DFT results

We ran HSE06 on a neutral manganese vacancy defect in Rb2MnCl5Br (space group I4mm) (36-atom supercell, referenced to the pure elements) (remark: doubtful: it includes the strain energy of another functional's geometry) and found that its E_form is 5.79 eV.